Calculated properties

Si5CGe4 (space group I-4m2, tetragonal), under biaxial strain of +2% in the (001) plane by GFN1-xTB (tight binding) → calculated band gap 0.4 eV
NiPd2MoGe2 (space group P-4m2, tetragonal), under biaxial strain of -2.4% in the (100) plane by DFT (r2SCAN) → calculated band gap 0.0 eV